DFT results

the RPA on a reaction (on r²SCAN's orbitals, with some energies from r²SCAN+rVV10) run on In2Se3 (space group R3m, No. 160), reaction: uptake_O2 (remark: with the correction of another form of a product) finished: RPA energy release (−ΔE) for the O2 uptake reaction = 4.07 eV per molecule